Computed values

Crystal & Symmetry & Theory & Result \\
\hline
monoclinic CKNSe & P2$_{1}$/c, no. 14 & DFT-PBEsol & calculated lowest direct band-gap energy E$_{dir}$ 3.648 eV \\
Fe6PtPdNi2 & P4mm & MACE-MPA-0 (machine-learned potential) & bulk modulus K 161 GPa \\